Relaxed structures from a DFT study of Sc on Si's site in SiC (P63mc); 4H polytype, on the quasi-cubic site of Si

They can include metastable forms, forms that only their symmetry keeps from distorting, and reference structures, such as a clean host or a free molecule. Many lattices were held, and may come from another functional. Learned potentials proposed many of the starting structures, and made any amorphous part.

A supercell with the defect (80 C, 1 Sc and 79 Si atoms, net moment 1 μB), relaxed in HSE06:
160
Lattice="-6.1558 10.6622 0 7.6948 -2.6655 -10.0772 -12.3116 -5.3311 0" pbc="T T T"
Si -1.539 -2.664 -10.059
Si 4.617 -2.665 -10.072
Si -9.23 0.001 -10.074
Si -10.768 2.665 -10.072
Si -3.082 5.331 -10.072
C -6.154 -5.33 -8.186
C -3.08 -5.344 -8.203
C -7.699 -2.664 -8.191
C -4.632 -2.66 -8.204
C 1.554 -2.66 -8.203
C 4.624 -2.662 -8.184
C -9.23 0.001 -8.185
C -6.159 0 -8.19
C -3.098 0.014 -8.215
C 0.019 0.017 -8.212
C 3.082 0.003 -8.188
C -10.771 2.665 -8.186
C -7.694 2.664 -8.19
C -4.621 2.666 -8.194
C -1.541 2.666 -8.185
C 1.545 2.671 -8.188
C -6.157 5.318 -8.205
C -3.081 5.33 -8.181
C 0.001 5.33 -8.19
C -1.539 -2.661 -8.127
Si -4.619 -6.227 -7.552
Si -6.165 -3.553 -7.556
Si -3.129 -3.582 -7.559
Si 0.047 -3.581 -7.566
Si -7.697 -0.89 -7.558
Si -4.624 -0.891 -7.567
Si 1.544 -0.889 -7.568
Si 4.62 -0.889 -7.556
Si -1.539 -0.828 -7.628
Si -9.233 1.777 -7.557
Si -6.159 1.776 -7.56
Si -3.085 1.785 -7.568
Si 0.006 1.791 -7.567
Si 3.077 1.779 -7.558
Si -7.697 4.441 -7.561
Si -4.618 4.438 -7.557
Si -1.538 4.445 -7.559
Si 1.54 4.447 -7.56
Si -3.068 7.109 -7.556
Si 0.004 7.105 -7.558
C -1.546 -0.527 -5.775
C -7.697 -6.223 -5.662
C -3.26 -3.66 -5.728
C -9.246 -3.556 -5.661
C -6.201 -3.554 -5.661
C -10.769 -0.88 -5.662
C -7.701 -0.893 -5.661
C -4.625 -0.896 -5.666
C 1.537 -0.895 -5.668
C -12.305 1.765 -5.662
C -9.231 1.774 -5.661
C -6.16 1.771 -5.663
C -3.089 1.804 -5.671
C 0.014 1.816 -5.667
C -10.791 4.406 -5.659
C -7.697 4.439 -5.665
C -4.601 4.412 -5.664
C -1.536 4.442 -5.663
C -5.97 6.991 -5.73
C -3.037 7.107 -5.662
Sc -1.531 -2.597 -5.17
Si -9.229 -5.333 -5.04
Si -6.159 -5.335 -5.042
Si -7.714 -2.666 -5.035
Si -4.654 -2.69 -5.043
Si -10.757 -2.645 -5.033
Si -9.231 0.005 -5.038
Si -6.167 -0.003 -5.037
Si -3.139 0.046 -5.014
Si 0.056 0.06 -5.018
Si -10.775 2.649 -5.038
Si -13.83 2.663 -5.04
Si -7.697 2.665 -5.04
Si -4.63 2.663 -5.032
Si -1.54 2.676 -5.038
Si -9.261 5.31 -5.046
Si -6.139 5.306 -5.041
Si -3.074 5.329 -5.042
Si 0.002 5.329 -5.038
Si -4.578 7.976 -5.04
C -9.234 -5.333 -3.152
C -13.847 2.665 -3.151
C -1.54 2.664 -3.151
C -12.312 5.33 -3.152
C -9.235 5.328 -3.151
C -3.078 5.329 -3.152
C -10.771 -2.663 -3.144
C -7.701 -2.665 -3.145
C -4.622 -2.667 -3.149
C -12.311 -0.002 -3.148
C -9.234 0 -3.148
C -6.158 -0.002 -3.146
C -3.083 -0.001 -3.141
C 0.003 0.002 -3.144
C -10.773 2.659 -3.146
C -7.694 2.664 -3.148
C -4.618 2.662 -3.147
C -6.155 5.329 -3.15
C -4.613 7.996 -3.149
C -7.695 8.001 -3.021
Si -10.766 -4.442 -2.515
Si -7.694 -4.445 -2.523
Si -12.312 -1.777 -2.519
Si -9.233 -1.772 -2.512
Si -6.156 -1.781 -2.518
Si -3.075 -1.787 -2.499
Si -13.851 0.889 -2.524
Si -10.771 0.886 -2.517
Si -7.697 0.888 -2.517
Si -4.621 0.89 -2.512
Si -1.539 0.889 -2.516
Si -15.387 3.551 -2.521
Si -12.311 3.555 -2.525
Si -9.234 3.557 -2.523
Si -6.154 3.558 -2.521
Si -3.078 3.555 -2.521
Si -10.77 6.219 -2.521
Si -7.695 6.227 -2.512
Si -4.618 6.219 -2.522
Si -6.158 8.876 -2.5
C -10.769 -4.444 -0.625
C -12.312 -1.778 -0.625
C -9.234 -1.772 -0.612
C -6.157 -1.777 -0.623
C -13.853 0.89 -0.63
C -10.771 0.885 -0.617
C -7.695 0.888 -0.616
C -4.614 0.892 -0.623
C -1.536 0.887 -0.622
C -15.386 3.554 -0.624
C -12.315 3.557 -0.632
C -9.234 3.553 -0.627
C -6.147 3.556 -0.629
C -3.075 3.554 -0.624
C -13.851 6.217 -0.63
C -10.771 6.22 -0.622
C -7.694 6.205 -0.609
C -4.616 6.222 -0.625
C -9.246 8.892 -0.602
C -6.141 8.892 -0.605
Si -10.775 -2.671 -0.005
Si -7.695 -2.672 -0.008
Si -12.32 0 -0.008
Si -6.15 0 -0.007
Si -13.852 2.665 -0.006
Si -10.781 2.669 -0.022
Si -7.686 2.672 -0.02
Si -4.614 2.667 -0.002
Si -1.538 2.664 0
Si -15.388 5.329 -0.003
Si -12.313 5.331 -0.007
Si -9.233 5.329 -0.001
Si -6.154 5.332 -0.001
Si -3.08 5.332 -0.004
Si -7.694 7.995 -0.011
